Calculated properties

With r²SCAN, we obtain for Ru-site Ta at the commensurate RuAl(110)/TiN(111) heterointerface, Ti-terminated on the TiN side (energetically preferred site, 1.64 nm² of interface per solute atom, 13:21 surface cells matched at 11.3°, mismatch strain of 1.7% and -1.2% taken up by TiN) (remark: an idealized interface, with no sites tried inside the TiN) a r_min(Ta–Ru) measured from the solute of 2.58 Å, a r_min(Ta–Al) measured from the solute of 2.69 Å, a Bader partial charge of the Ta impurity atom of 0.73 e and a Voronoi polyhedral volume of the Ta solute atom of 14.6 Å^3.